rhombohedral graphite (C) [R-3m], sheet, 4 layers
functional: non-SCC DFTB+LJ (tight binding)
remark: doubtful: it includes the strain energy of another functional's geometry
cleavage energy: 0.63 J m⁻²

NiPdSi2 [Pmn21], (100) face, slab thickness = 8.5 Å
functional: AM05
E_vac − EF: 4.58 eV

ordered Sn0.5Ge0.5P0.5As0.5 [Cm], V_Ge^{0}, supercell of 36 atoms
functional: GGA-PBEsol
DOS near EF (about ±0.4 eV): 0.338 states/eV per atom

RbBa2PCl2 [P-6m2], (11-20) surface, 4.5 Å film
functional: GGA-PBE
computed minimum vertical band gap: 1.108 eV